Calculated properties

Formula; Case; Theory; Remark; Result
H2O(ads) → OH(ads) + H(ads) on Ru(0001) at a PF3 precoverage of 2.9 nm⁻²; surface cell area 1.02 nm²; RPBE//rev-vdW-DF2; -; "activation barrier relative to the adsorbed reactant 1.11 eV; Ea,rev (from separately adsorbed products) 1.22 eV; change in transition-state energy from the clean surface, with both energies relative to the gas 0.11 eV"
reaction Ta((CH3)3CN)(N(CH3)2)(NH3)* → Ta((CH3)3CN)(N(CH3)2)(NH2)* + H* on N-terminated ε-TaN(10-11); -; RPBE//rev-vdW-DF2; -; activation barrier relative to the adsorbed reactant 0.57 eV
Al(CH3CH(CH2)CH3)I_ads → AlI_ads + CH3CH(CH2)CH3_ads on Al-terminated D023-ZrAl3(110); -; rev-vdW-DF2; this method missed its lab check; activation barrier relative to the adsorbed reactant 0.49 eV
fluorine transfer from adsorbed SiF3 to the Si-terminated HfSi(210) surface (b < c < a setting) to form adsorbed SiF2; -; rev-vdW-DF2; this method missed its lab check; activation barrier relative to the adsorbed reactant 0.27 eV
reaction Al(C2H5)(Cp)* → Al(C2H5)* + (Cp)* on Al-terminated NiAl(100); -; rev-vdW-DF2; "this method missed its lab check; an adsorbate's ring lies on the surface, and has nearly left its metal"; activation barrier relative to the adsorbed reactant 0.39 eV
elementary step Mo(C6H6)2* → Mo(C6H6)* + C6H6* over Mo(321) in the presence of 10.8 preadsorbed NH species per nm²; surface cell area 1.67 nm²; r2SCAN+rVV10//rev-vdW-DF2; "the same calculation in rev-vdW-DF2 missed its lab check on clean surfaces' barriers; an adsorbed state may be short-lived; it may split as it lands; a lower path may have been missed"; activation barrier relative to the adsorbed reactant 1.15 eV
BHCl* → BH* + Cl* on Rh(100); -; RPBE//rev-vdW-DF2; -; activation barrier relative to the adsorbed reactant 0.04 eV
OC(O)CC(O)O* → OC(O)CCO* + O* on Ir(100); -; optB88-vdW//rev-vdW-DF2; "the same calculation in rev-vdW-DF2 missed its lab check; the saddle has no imaginary mode on a rigid slab"; activation barrier relative to the adsorbed reactant 0.73 eV